Calculated properties

Within r²SCAN, Ba2SrGaO (P4/mmm) is found to have a formation energy of -1.31 eV per atom.

Within GGA-PBEsol, ZnSnBr6 (R-3) is found to have a formation energy of -0.78 eV per atom.

Within PBEsol+SOC, pyrite-type silicon diphosphide (Pa-3) (remark: doubtful: it includes the strain energy of another functional's geometry) is found to have a formation energy of -0.21 eV per atom.

Within vdW-DF-cx, Sn6Se5Te (P-3m1) (remark: doubtful: it includes the strain energy of another functional's geometry) is found to have a formation energy of -0.51 eV per atom.

InSb3S3Te3 (Pm) was studied in rMS-RPBEl (remark: doubtful: it includes the strain energy of another functional's geometry), where its formation energy equals -0.15 eV per atom.

Hf4InGe (Cmmm) was studied in GGA-PBEsol, where its formation energy equals -0.28 eV per atom.

Within PET-OMat-S (machine-learned potential), Ta5C3Sb2 (R-3m) is found to have a formation energy of -0.37 eV per atom.

Within HSE, Au5Ag (P-62m) (remark: doubtful: it includes the strain energy of another functional's geometry) is found to have a formation energy of -0.01 eV per atom.

Within GGA-PBEsol, BiSbSe3 (Cc) is found to have a formation energy of -0.23 eV per atom.

Ti3Al7 (C2/m) was studied in SG4, where its formation energy equals -0.42 eV per atom.

Hg2MgO3 (Cmc2_1) was studied in GGA-PBEsol, where its formation energy equals -1.06 eV per atom.

Within SCAN+rVV10, In2Al4AsPSb4 (Cm) (remark: doubtful: it includes the strain energy of another functional's geometry) is found to have a formation energy of -0.20 eV per atom.

Mg2LaZnSb3 (P6_3/mmc) was studied in GGA-PBEsol, where its formation energy equals -0.52 eV per atom.

Within rMS-RPBEl, TaNbSbO7F (Amm2) is found to have a formation energy of -2.18 eV per atom.

Ho3Cr3Ga (Cmcm) was studied in GGA-PBE, where its formation energy equals 0.13 eV per atom.

Within r²SCAN, ZrSnPt2Se8 (P1) (remark: doubtful: it includes the strain energy of another functional's geometry) is found to have a formation energy of -0.70 eV per atom.

Within r²SCAN, CdPbBiSb (I212121) is found to have a formation energy of 0.04 eV per atom.

Within rev-vdW-DF2, Hf3CrSe8 (P-3m1) is found to have a formation energy of -1.09 eV per atom.

Within GGA-PBEsol, BaAg2SiTeS2Se (P1) is found to have a formation energy of -0.76 eV per atom.

Within r²SCAN, KHgN3O6 (R3) is found to have a formation energy of -0.52 eV per atom.

Within r2SCAN+rVV10, Ti3Cu (Pm-3m) is found to have a formation energy of 0.04 eV per atom.

Within GGA-PBEsol, FeNi2Al4 (I4/mmm) is found to have a formation energy of -0.50 eV per atom.

Within AM05, Ti3Co4Cu (R-3m) is found to have a formation energy of -0.35 eV per atom.

TaPtSe4 (P2/m) was studied in rev-vdW-DF2, where its formation energy equals -0.46 eV per atom.